DFT results

* Ba8MgIn2 [#12]: r2SCAN meta-GGA (remark: metallic, and in good metals electrons carry most of the heat) Pugh's ratio B/G 1.58, compressional wave velocity 2.34 km/s, shear sound velocity 1.37 km/s, v_m 1.52 km/s, Debye temperature θ_D 124 K, κ_min 0.21 W m⁻¹ K⁻¹